Simulation summary

wurtzite-structure AlN with 33.3% of its cation sites occupied by In, (0001) film at +1% biaxial strain, one quasi-random Al32In16N48 cell, lowest unconstrained path found for polarization reversal in 48 formula units | HSE06 on r²SCAN+rVV10 geometries | theoretical band gap (at the transition state) 2.8 eV
the reaction CH3C(CH2)(CH3)N* → CH3C(CH2)CH3* + N* on Mo(321) | optB88-vdW//rev-vdW-DF2 (remark: not checked against measurements) | reaction energy E_rxn, non-interacting separate adsorbates -0.16 eV
Ni occupying an Al site at the coincidence-site-lattice Σ9 (221)[11̄0] symmetric tilt boundary in CsCl-type NiAl, substituting on the most open Al site, one antisite atom per 0.74 nm² | r2SCAN meta-GGA (remark: not checked against measurements) | solute binding energy relative to a substitutional site in bulk NiAl, negative if bound 0.24 eV
orthorhombic ZrIr [Cmcm], averaged over orientations, single crystal with fully diffuse surfaces | RPBE + a Boltzmann size-effect model (remark: not checked against measurements; its bulk resistivity comes from a calculation that missed its lab check) | electrical resistivity as a 5 nm thin film at 295 K 48.9 uOhm cm | electrical resistivity as a 10 nm thin film at 295 K 36.1 uOhm cm | electrical resistivity as a 20 nm thin film at 295 K 29.1 uOhm cm | electrical resistivity as a 50 nm thin film at 295 K 24.8 uOhm cm
RuCp2 adsorbed on a free monolayer of h-BN, coverage 0.74 per nm², intact | ωB97M-V//r²SCAN+rVV10 (remark: not checked against measurements) | E_ads (negative for stable adsorption) -0.54 eV
clean W(110), C atom (in C5MoO5; bonded to O and Mo, and to 3 W of the surface; C-O 1.31 Å, C-Mo 2.17 Å, C-surface W 2.20 to 2.32 Å) of the adsorbed product of the step Mo(CO)6 → Mo(CO)5* + CO*, coverage 0.88 per nm² | PBEsol ΔSCF on r²SCAN+rVV10 geometries (remark: not checked against measurements; the product may have lower forms) | chemical shift ΔE_b of the C 1s photoelectron line after adding the work function of the surface without adsorbates, taking C attached to O and Mo in gas-phase Mo hexacarbonyl as zero -3.64 eV
the aqueous oxidation of the Si-Si bond of SiH2F-SiH3 (a cluster model of silicon) by peracetic acid, 3 further explicit waters, etchant at 1 mol/L, multistep oxidation | ωB97M-V/SMD//B3LYP-D4 (remark: this method missed its lab check) | free energy of activation ΔG_act (25 °C, max. rise from reactants or any prior minimum) 76.2 kJ/mol | base-10 logarithm of the per-bond Eyring rate in s⁻¹ at 25 °C and an etchant concentration of 1 mol L⁻¹ -0.6 | log10 k_Eyring (second order, per bond, k in L mol⁻¹ s⁻¹, dilute limit, 25 °C) -0.6
M-phase (P21/c) HfO₂ (1̄11) film with 5 layers of metal ions and vacuum on both sides, with 2 × (O replaced by NH) on each face per 44 Å² cell | one-shot HSE06 on r²SCAN+rVV10 orbitals and geometries (remark: this method missed its lab check; sensitive to the arrangement of H; the k-mesh can miss a band edge) | ionization energy from the bulk VBM averaged over both surfaces 6.83 eV